compound; symmetry; system; functional; remark; ⁶⁷Zn quadrupolar coupling constant C_Q [MHz]; Voronoi spin population of the atom [electrons]
indium gallium zinc oxide; P2/m; W-vacancy pair (WIn–VZn), Ga and Zn ordered in rows, charge +2, spin 1/2, on the In site with 6 O at a mean 2.19 Å, about C1 symmetry, nucleus: Zn with 4 O at 1.97 to 2.00 Å, 2.0 Å from the atom with the most spin; r²SCAN on HSE06 geometries; not fully relaxed; 10.3; 0.004